r2SCAN gives PbCd3Se3Te in #25 a mean atomic volume of 33.0 A^3/atom.

HSE06 predicts that In2Ga2Sb3As in #156 (biaxially strained by -1.5% in the (0001) plane) has a mean atomic volume of 29.8 A^3/atom.

PBEsol gives Sc4As3S in #65 a mean atomic volume of 19.1 A^3/atom.

r2SCAN predicts that Y2LuAlO6 in #148 has a mean atomic volume of 12.1 A^3/atom.